First-principles data

Within PBEsol ΔSCF on HSE06 geometries, an added Al atom (bonded to 5 O at 1.80 to 2.05 Å; 3.1 Å into the amorphous In2O3 from the interface) at Al on In's site with added H (charge +1; 3.5 Å into the amorphous In2O3 from the interface) in a stack of amorphous HfO2 on amorphous In2O3 (remark: atoms' shifts narrowly missed their lab check; one small model of the interface; includes a wider rearrangement of the stack) is found to have a XPS binding energy of Al 2p from the valence-band edge of amorphous In2O3, with single-line calibration to experiment of 72.56 eV. An O atom (bonded to 2 In, 1 Ga and 1 Zn; 3.98 Å from the defect) at an O vacancy (charge 0; the missing O was bonded to 2 In and 1 Zn; nearest metals In at 1.8 Å, Zn at 2.0 Å, In at 2.1 Å, In at 3.5 Å and Ga at 3.5 Å) in amorphous In-Ga-Zn oxide (In:Ga:Zn = 4:2:3) was studied in LAK on r2SCAN geometries (remark: such values missed their lab check; a learned potential made the glass; the sign means little, as η is near 1), where its ¹⁷O quadrupolar coupling constant C_Q equals -1.67 MHz. adsorbed CH2N on the Si-terminated (110) surface of Mo3Si at a preadsorbed Si coverage of 17.7 atoms nm⁻² (surface cell area 1.35 nm²) was studied in rev-vdW-DF2 (remark: the surface itself rearranges; the layer rearranges into a higher form than its reference, and a lower one may exist; the search may have missed a lower arrangement of the layer), where its shortest C-Si distance (adsorbate C, surface Si) equals 1.94 angstrom, its shortest N-Si distance (adsorbate N, surface Si) equals 1.75 angstrom, its C-H bond length of the adsorbed species equals 1.10 angstrom and its C-N bond length of the adsorbed species equals 1.47 angstrom. MgAl2O4 [Fd-3m] (spinel structure, in tension along [100], other stresses relaxed) was studied in r²SCAN, where its Young's modulus E in the linear elastic regime equals 171 GPa. one Sb atom on defect-free freestanding single-layer InSe was studied in r2SCAN+rVV10 (remark: this method missed its lab check), where its E_ads at the most favorable site, referenced to the isolated atom, positive for binding equals 0.34 eV. An O atom (bonded to 3 In and 1 Zn; 2.95 Å from the defect) at an O vacancy holding one H (charge -1; as H on metal; the missing O was bonded to 2 In, 1 Ga and 1 Zn; nearest metals Zn at 2.0 Å, Ga at 2.1 Å, In at 2.3 Å, In at 2.5 Å and In at 3.2 Å) in amorphous indium gallium zinc oxide with an atomic ratio of In:Ga:Zn = 3:1:1 was studied in r²SCAN (remark: not checked against measurements; a learned potential made the glass; it may ionize in a larger cell; metals trap two of the electrons, and in HSE06 such forms are almost never as stable as charge +1; without the cell's charged background, about 0.2 eV higher per unit of positive charge; with the core hole its sign may differ), where its initial-state ΔBE(O 1s) vs. the O mean in the defect-free film equals -0.18 eV and its initial-state chemical shift of the O 1s XPS binding energy from the same atom's defect-free value equals -0.14 eV. An O atom (bonded to 1 Ga and 3 Zn at 1.85 to 2.08 Å) in amorphous indium gallium zinc oxide with an atomic ratio of In:Ga:Zn = 1:1:4 (defect-free, melt-quenched sample 6) was studied in LAK on r2SCAN geometries (remark: such values missed their lab check; a learned potential made the glass), where its ¹⁷O quadrupolar coupling constant C_Q equals 2.78 MHz. the formation of MoCl3 and GeH3Cl from MoCl4 and GeH3 via gas-phase abstraction was studied in ωB97M-V//ωB97X-D3(BJ), where its Eckart transmission coefficient for the highest-energy transition state at 100 °C equals 1, its Eckart transmission coefficient for the highest-energy transition state at 200 °C equals 1, its Eckart transmission coefficient for the highest-energy transition state at 300 °C equals 1 and its Eckart transmission coefficient for the highest-energy transition state at 400 °C equals 1. Cleavage through a sheet of Sc on Ga sites in the (10-10) plane of GaN [P63mc] (wurtzite structure, 1.51 Sc per nm² or 1 per 4 primitive cells of the plane, neutral cell, cut between atomic planes 1.84 Å apart, with Ga and N outermost on both sides) was studied in r2SCAN+rVV10 on r2SCAN geometries (remark: not checked against measurements), where its relaxed ΔW_sep per Sc atom (bulk-to-surface E_seg, negative if embrittling) equals -0.53 eV, its relative shift of the relaxed separation work from the pure-crystal value equals -3.1 % and its relaxed W_sep (total for the two surfaces) equals 4.00 J m-2. SrF2 (strontium difluoride) [Fm-3m] (CaF2-type, under uniaxial tensile stress along [110]) was studied in GGA-PBEsol, where its tensile Cauchy stress σ at a strain of 1% equals 0.85 GPa, its tensile Cauchy stress σ at a strain of 2.5% equals 2.09 GPa, its tensile Cauchy stress σ at a strain of 5% equals 4.02 GPa, its tensile Cauchy stress σ at a strain of 7.5% equals 5.74 GPa, its tensile Cauchy stress σ at a strain of 10% equals 7.21 GPa and its tensile Cauchy stress σ at a strain of 12.5% equals 8.41 GPa. Within PBEsol on HSE06 geometries, a manganese atom occupying a titanium lattice site (MnTi) in anatase titania [I4_1/amd] (charge 0, spin 3/2, about D2d symmetry, nucleus: Ti with 6 O at 1.91 to 1.99 Å, 3.02 Å from the atom with the most spin, mean of 4 alike) (remark: hardly checked against measurements for such a metal) is found to have an isotropic hyperfine parameter a for ⁴⁷Ti of -1.49 MHz and a ⁴⁷Ti anisotropic hyperfine coupling b (A∥ = a + 2b) of -0.26 MHz. Within DD-PBE0 on HSE06 geometries, Ge on Zr's site next to interstitial F in monoclinic ZrO2 [P21/c] (charge 0, spin 1/2, about C1 symmetry, nucleus: Ge with 4 O at 1.80 to 1.83 Å, part of the defect, 3.57 Å from the atom with the most spin) (remark: a lower, rearranged state exists) is found to have an e²qQ/h of ⁷³Ge of -32.6 MHz and an atomic spin population (Voronoi partitioning) of 0.000 electrons.